First-principles data

Task: estimate the HSE06 result for the complex formed by a B-on-N antisite and an Al-for-B substitution (BN–AlB) in hexagonal boron nitride (at the measured lattice, charge +3, spin 1/2, about Cs symmetry, nucleus: B with 3 N at 1.56 to 1.57 Å and 1 Al at 2.13 Å, part of the defect and with the most spin) (remark: in a test radical the isotropic part was over 25% off the all-electron value).
Answer: ¹¹B isotropic HFCC 143 MHz and A_dip(¹¹B) (A∥ = A_iso + 2A_dip) 33.9 MHz